First-principles data

[PBEsol] aluminum (Al), ε_biax = +1.5% in the (001) plane (remark: doubtful: the k-mesh, or the interpolation on it, may be too coarse): electrical resistivity at 300 K = 2.5 μΩ cm [measured: unstrained Al (Fm-3m): resistivity 2.65 μΩ cm (293 K)]